First-principles data

We ran GW (G0W0 from PBE) on antifluorite Rb₂O and found that its calculated band gap is 2.64 eV.